Calculated properties

L12 TiAl3
functional: rev-vdW-DF2
computed Eg: 0.00 eV
measured: TiAl3 (phase not stated): band gap 0 eV (metallic, no gap)

TaW3S7Te (P3m1, No. 156)
functional: rVV10
electronic DOS in a window of about ±0.4 eV centered on the Fermi energy: 0.227 states/eV per atom